- orthorhombic Pd5Pt6Ga [Immm]: r2SCAN meta-GGA mean Bader basin volume V_Bader of Pd 14.0 Å^3, mean Bader basin volume V_Bader of Pt 16.5 Å^3, mean Bader basin volume V_Bader of Ga 10.4 Å^3